First-principles data

[DFT (LDA)] IrCo4Ni2 (space group No. 8), applied [100]–[010] shear of +1.8%: net moment = 0.94 μB per atom
[DFT-PBE] FeMnPdNi (space group Pmmm), -1% uniaxial strain along [010]: net moment = 1.85 μB per atom